{"formula": "Al(CH3)3(a) → Al(CH3)2(a) + CH3(a) on Mo(110) precovered with 2.9 × 10¹⁴ (CH3)3CN/cm²", "case": "slab area 1.75 × 10⁻¹⁴ cm² per cell", "xc": "harmonic transition-state theory on RPBE//rev-vdW-DF2", "remark": "any barrier to entering the layer is left out; may be too fast, as any rise to the separated fragments isn't counted", "log10 of the reaction probability per collision from the gas (300 °C, if the layer doesn't block it)": -22.7}
{"formula": "the reaction Ru(acac)2(CO)2* → Ru(CH3C(O)CHC(CH2)O)(acac)(CO)2* + H* on Ru(10-15) precovered with 1.2 acac per nm²", "case": "1.69 nm² cell, acac: acetylacetonate", "xc": "harmonic transition-state theory on r2SCAN+rVV10//rev-vdW-DF2", "remark": "the same calculation in rev-vdW-DF2 missed its lab check on clean surfaces' barriers; any barrier to entering the layer is left out; may be too fast, as any rise to the separated fragments isn't counted", "log10 of the reaction probability per collision from the gas (300 °C, if the layer doesn't block it)": 0.0}
{"formula": "dissociation of adsorbed CH3CH2I into adsorbed C2H5 and I on the Ir(111) surface precovered with 1.9 MeCp ligands per nm²", "case": "slab area 1.61 × 10⁻¹⁴ cm² per cell", "xc": "harmonic transition-state theory on RPBE//rev-vdW-DF2", "remark": "any barrier to entering the layer is left out; further bonds break past the saddle", "log10 of the reaction probability per collision from the gas (300 °C, if the layer doesn't block it)": -10.5}
{"formula": "reaction Rh(CH2CHCHCH2)(Cp)* → Rh(CH2CHCHCH2)* + (Cp)* on Rh(111) precovered with 5.7 NH per nm²", "case": "slab area 1.57 × 10⁻¹⁴ cm² per cell", "xc": "harmonic transition-state theory on optB88-vdW//rev-vdW-DF2", "remark": "the same calculation in rev-vdW-DF2 missed its lab check on clean surfaces' barriers; may be too fast, as any rise to the separated fragments isn't counted", "log10 of the reaction probability per collision from the gas (300 °C, if the layer doesn't block it)": 0.0}